Q: What does r²SCAN (VASP) give for substitutional Pb solute on the Ag site at a coherent (111) twin boundary in cubic silver (Ag) (#225)?
A: The net atomic charge of Pb from Bader analysis, site nearest the fault plane is 0.2 e, the distance from Pb on the site closest to the fault plane to its nearest Ag neighbor is 2.968 Å, the Pb off-site displacement (site nearest the fault plane) is 0.00 Å, the Q_Bader(Pb), far from the fault is 0.2 e, the minimum Pb–Ag distance far from the fault plane is 2.968 Å and the off-site shift Δr(Pb) at a site remote from the fault is 0.00 Å.